First-principles data

zirconium bismuth oxide Zr₂BiO₂ in I4/mmm, #139, (101) slab, 7.1 Å film; HSE06; computed band-gap energy: 0.4 eV
Sc3Ir2Cu in Cmmm, (100) surface, 9.1 Å film; HSE06; computed band-gap energy: 0.0 eV
(112̄0)-oriented ordered LaCuGe₀.₅Sn₀.₅ surface in P6̄m2, #187, 4.4 Å film; r2SCAN+SOC; computed band-gap energy: 0.2 eV
ordered MgZn₁.₅Cd₀.₅Hf in Fmmm, #69; HSE06; computed band-gap energy: 0.0 eV
zirconium cobalt phosphide ZrCo₄P₂ in P4₂/mnm, #136; HSE06; computed band-gap energy: 0.0 eV
titanium molybdenum carbide Ti₃MoC₃ in Cmcm, #63, (001) slab, 10.7 Å film; BEEF-vdW; computed band-gap energy: 0.0 eV
YRuZn2 in I4/mmm, (100) surface, 6.0 Å film; PBEsol; computed band-gap energy: 0.0 eV
Rb-Na-Bi compound Rb₂NaBi in Cmcm, #63; HSE06; computed band-gap energy: 0.4 eV
Y-Cu-In compound Y₄CuIn in P2₁/m, #11, (100) slab, 10.4 Å film; r2SCAN; computed band-gap energy: 0.0 eV
HgZn2S3 in Imm2, (100) surface, 7.8 Å film; HSE06; computed band-gap energy: 2.7 eV
LaPTe in Pnma, #62; r2SCAN+D4; computed band-gap energy: 0.0 eV
ordered Hf₀.₅Zr₁.₅SnS₂Se₄ in Cm, #8; HSE06+D3(BJ); computed band-gap energy: 1.0 eV
ScAgHfS4 in Imma; LC-ωPBE; computed band-gap energy: 6.2 eV
Mg-Zr-Rh compound MgZrRh in P4/nmm, #129, (100) slab, 16.2 Å film; HSE06; computed band-gap energy: 0.0 eV
Gd-Cu compound GdCu, (110) surface slab, about 12 Å thick; HSE06; computed band-gap energy: 0.0 eV
(001)-oriented KCN surface in Pmmn, #59, 5.3 Å film; PBEsol; computed band-gap energy: 5.2 eV